Computed values

At the LDA level, a two-dimensional (2D) nanosheet of NbS2 (two layers, turned 180°, S over Nb) shows a N(E) within ~0.2 eV of E_F of 0.841 states/eV per atom.

At the PET-OMAD-S+D3(BJ) (machine-learned potential) level, MgZnSi2S6 (P1) (1 + 1 superlattice) shows a formation enthalpy of -0.89 eV per atom.